Simulation summary

compound  symmetry  case  method  remark  result
TiZnIn2  P4/mmm, no. 123  -  GGA-PBEsol  -  mean atomic volume 18.1 Å3/atom
Sc3Ni2Ag  P4/mmm  -  r²SCAN  -  density of states within about 0.2 eV of the Fermi energy 0.678 states/eV per atom
RbKNaAuF6  F-43m, no. 216  -  SOGGA  -  mean atomic volume 16.1 Å3/atom
GaAl3N2P2  P3m1  +1.5% biaxial strain in the (11-20) plane  GGA-PBEsol  -  mean atomic volume 15.5 Å3/atom
CaCo2Ge2  I4/mmm, no. 139  constrained to the GdCo2Ge2 lattice  HSE06  -  density of states within about 0.4 eV of the Fermi energy 0.237 states/eV per atom
Ti2VRuN4  P-6m2, no. 187  constrained to the Ti2ZrRuN4 lattice  LDA  -  density of states within about 0.2 eV of the Fermi energy 0.523 states/eV per atom
Ca2CdAsBi  Cmc21, no. 36  -  HSE06  -  ρ_calc 5.615 g cm⁻³; average nearest-neighbour interatomic distance 2.926 Å; cell length a 4.503 Å; b 17.63 Å; lattice parameter c 7.099 Å; average nearest-neighbor distance at the 8-coordinate As site 3.041 Å
Ir2Co3  I4/mmm, no. 139  -  PET-OMat-S (machine-learned potential)  -  formation energy per atom 0.06 eV/atom
SnFBr  P21/m, no. 11  -  r2SCAN+rVV10  -  mean atomic volume 25.3 Å3/atom
Sc2VAsO8  Amm2, no. 38  -  r²SCAN  -  calculated direct band gap 3.566 eV
Ga2AlSbSe3  Cm, no. 8  -  PET-MAD-S 1.6 (machine-learned potential)  without LO-TO splitting  highest phonon wavenumber at q = 0 (without LO–TO splitting) 401 cm⁻¹
gamma′-tetracobalt nitride  -  ε_[001] = +2%, uniaxial  LDA  -  total magnetic moment per atom 1.18 μ_B/atom